Computed values

crystal	symmetry	theory	ε1 at 633 nm	absorptive part ε2 of the complex permittivity for 633 nm light
FeNiO6Sr2	Fm-3m, #225	r2SCAN+U	1.9	4.0